Calculated properties

Task: estimate the r²SCAN result for a defect pair of oxygen-site carbon and zirconium-site germanium in monoclinic ZrO2 (defect charge +2, O site with CN = 3, host d(O–Zr) = 2.05–2.16 Å) (remark: such values missed their lab check, which had only other elements).
Answer: Zr 3d E_B(defective) − E_B(pristine) in the initial-state picture for an atom 3.1 Å from the defect centre 0.30 eV, Zr 3d E_B(defective) − E_B(pristine) in the initial-state picture for an atom 3.3 Å from the defect centre 0.47 eV and Zr 3d E_B(defective) − E_B(pristine) in the initial-state picture for an atom 3.4 Å from the defect centre 0.49 eV

Task: estimate the rev-vdW-DF2//r²SCAN+rVV10 result for the etch step (*O)3Si(OCH3) + HF(g) + H2O(g) → (*O)2SiF(OCH3) + *OH + H2O(g) (HF breaking the Si-O back bond, with H2O as the proton's relay) on α-cristobalite SiO2(101) with 4.9 single silanols per nm² (1.63 nm² cell) (remark: not checked against measurements; the product is barely a minimum).
Answer: ΔE (separated reactants → adsorbed products) -0.14 eV

Q: What does r²SCAN give for an H atom (of a hydroxyl; nearest O at 0.989 and 1.70 Å; its O has Zn at 1.92 Å (which has 3 O), Zn at 2.15 Å (5 O), In at 2.18 Å (7 O)) at interstitial H (charge -1; as a hydroxyl; nearest metals Zn at 2.5 Å, Zn at 2.6 Å, In at 2.6 Å, In at 2.8 Å and Ga at 2.9 Å) in glassy InGaZnO4 (remark: such values missed their lab check, which had only other elements; a learned potential made the glass; metals trap two of the electrons, and in HSE06 such forms are almost never as stable as charge +1; includes a lasting rearrangement of the glass)?
A: The ²H quadrupole coupling constant C_Q is 0.215 MHz and the η (EFG) is 0.06.

Task: estimate the RPBE-D3//r²SCAN+rVV10 result for Me2S2 adsorbed on hydroxylated α-Al2O3(0001), with 15.3 bridging OH per nm² (intact molecule, surface coverage 0.73 nm^-2) (remark: not checked against measurements).
Answer: adsorption energy, negative when adsorption is favourable -0.62 eV

Q: What does PBEsol + defect scattering theory give for B substituting for V in an off-center position in VSi2 (space group P6222) (remark: not checked against measurements; only the initial slope, as a whole at.% may add far less)?
A: The direction-averaged residual resistivity per atomic percent in the dilute limit is 58.7 μΩ cm per at.%.

Q: What does r²SCAN ΔSCF on r²SCAN+rVV10 geometries give for a bare TiN (100) substrate (remark: its lab check passed, but had no case like this; its calibration, in a metal, may not carry over)?
A: The Ti 2p3/2 XPS binding energy in the bulk interior, Fermi-level referenced and calibrated to a single measured line is 454.73 eV.

Task: estimate the HSE06 (relaxed in HSE06) result for H at an interstitial site in amorphous In-Ga-Zn oxide (In:Ga:Zn = 4:1:1 at. ratio) (average over samples) (remark: a learned potential made the glass; not checked against measurements; the RPA puts such levels lower in energy; some of its traps are shallow in r2SCAN, and may ionise in a larger cell).
Answer: depth of the thermodynamic transition level ε(+1/-1) below the CBM, using the most stable site for each charge -0.76 eV

Q: What does r²SCAN+rVV10//rev-vdW-DF2 give for cyclo[C(CH2CH3)(SiH2)CHCHCHCH]* → cyclo[C(CH2CH3)(SiH)CHCHCHCH]* + H* on the Si-terminated (111) surface of CoSi2 (remark: the same calculation in rev-vdW-DF2 missed its lab check)?
A: The activation energy from the adsorbed reactant is 0.23 eV.

Q: What does r²SCAN give for the asymmetric (-5 -3 -2)/(1 -3 6) GB with 81° misorientation in MnP-type RhSi?
A: The largest Voronoi-vertex distance to the nearest nucleus is 2.39 Å.

Q: What does PW6B95-D3(BJ)//ωB97X-D3(BJ) give for the product complex of the gas-phase silylation Ir(MeCp)(cod) + SiH4 → Ir(SiH3)(cod) + MeCpH (singlet; MeCpH: 1-methylcyclopentadiene, cod: 1,5-cyclooctadiene) (remark: not checked against measurements)?
A: The H_rel (298 K, separated reactants as zero) is -8.7 kJ mol⁻¹.

Task: estimate the GGA-PBEsol result for the coincidence interface of RuAl(110) with Si-terminated 3C-SiC(111) (matched at 13:20 surface cells, rotated by 16.1°, SiC strained by 0.8% and -1.3%) (remark: not checked against measurements; an idealized interface; its electronic or magnetic state is unsure).
Answer: work of separation for cleavage within the RuAl, with its interfacial layer left attached 4.37 J m⁻²

Task: estimate the scalar-relativistic CCSD(T) result for an isolated pair of neutral Br and Mo atoms (lowest electronic state found, relative to the separate atoms) (remark: not checked against measurements).
Answer: E_int at R = 1.6 Å 12.23 eV, E_int at R = 1.8 Å 3.014 eV, E_int at R = 2 Å -1.177 eV and E_int at R = 2.2 Å -2.833 eV